Calculated properties

amorphous In-Ga-O with In:Ga = 1:1, In atom (neighbours O at 2.14, 2.16, 2.22, 2.22 and 2.32 Å; H at 1.87 Å; nearest metal In at 3.17 Å; 1.87 Å from the defect) at interstitial H (charge -1; as H on metal; nearest metals In at 1.9 Å, In at 2.3 Å, In at 2.7 Å, In at 3.2 Å and Ga at 3.4 Å) | LAK on r2SCAN geometries (remark: such values missed their lab check, which had only other elements; a learned potential made the glass; usually not the lowest form at this charge) | ¹¹⁵In quadrupolar coupling constant C_Q -180 MHz | quadrupolar asymmetry 0.12
an O vacancy in amorphous In-Ga-Zn oxide (In:Ga:Zn = 2:1:2), 161-atom sample no. 3 | HISS + transition-state theory with r2SCAN prefactors (remark: a learned potential made the glass; not checked against measurements) | Arrhenius activation energy of the defect diffusivity (q = +2, 100–400 °C) 1.60 eV | lg(D0 / cm² s⁻¹), charge state +2, Arrhenius fit over 100–400 °C -0.9
the reaction CHC(O)CF(O)O* → CHCO* + OCFO* on Cu(111) | harmonic transition-state theory on rev-vdW-DF2 (remark: this method missed its lab check on barriers) | log10 of the forward rate constant in s⁻¹ at 200 °C 8.1 | log10 of the forward rate constant in s⁻¹ at 300 °C 8.9 | log10 of the forward rate constant in s⁻¹ at 400 °C 9.5 | 300 °C reverse rate constant per site at unit coverages, log10(k/s⁻¹) -6.3
4H-CSi, P–C complex (P_Si–C_i), 4H polytype, charge 0, Cs symmetry, local vibrational mode: the 3rd highest of 4, mostly of atoms other than the defect's C and P, in a phonon gap | r²SCAN (remark: its lab check passed, but had no case like this) | harmonic vibrational frequency 721 cm⁻¹
Si(100)(2×1)-F, one F atop each dimer atom, etch step (*Si)2SiF2 + F(g) → (*Si)SiF3 + *Si• (F• breaking the Si-Si back bond; once the site has reacted with 1 F2), 1.18 nm² supercell | HSE06-D3(BJ)//r2SCAN+rVV10 (remark: not checked against measurements; its electronic state is in doubt) | reaction energy relative to the separated reactants -3.86 eV
bare TiN(100) slab, reaction MoCl5 → MoCl4* + Cl* at a full inhibitor layer of 1-hexyne (bound by BuCCH → C6H9* + ½ H2; 5.6 per nm²), in-plane cell area 1.78 nm², pressure of the gas 10 Pa | transition-state theory on r2SCAN+rVV10 (remark: not checked against measurements; from a constrained structure, not a true saddle; the adsorbed precursor is ionized, so this holds only at about one per cell; the inhibitors move aside, over an unknown barrier; the rate leaves out the wait in a deeper state, so may be far too fast; the top may be a constrained point on the way into the layer; with estimated vibrations) | log₁₀ of the net reaction rate per surface site (s⁻¹) at 250 °C, side reactions ignored 1.7 | log₁₀ of the net reaction rate per surface site (s⁻¹) at 400 °C, side reactions ignored 1.1 | log₁₀ of the net reaction rate per surface site (s⁻¹) at 550 °C, side reactions ignored 0.8
α-quartz O2Si in P3221, O–O complex (O_i–O_i), charge 0, spin 1, about C1 symmetry, nucleus: O with 2 Si at 1.62 Å, 2.78 Å from the atom with the most spin | r2SCAN on HSE06 geometries (remark: in a test radical the isotropic part was over 25% off the all-electron value) | isotropic ¹⁷O hyperfine constant A_iso -2.09 MHz | uniaxial hyperfine constant b of the oxygen-17 nucleus (A∥ = a + 2b) -0.74 MHz
N dopant on the O site at the 180° (010) domain wall in orthorhombic Pca2_1 Hf0.5Zr0.5O2, X2^- mode keeps its sign across the DW, polar layers unshifted, [001] layered cation ordering, q = -1, O_3c site at (0.25, 0.75, 0.25) in the nonpolar reference cell, 1 defect/53 Å² of DW, DW motion by O shifts inside the cation tetrahedra | r2SCAN+rVV10 (remark: not checked against measurements) | clean-wall barrier for an equal wall area 0.141 eV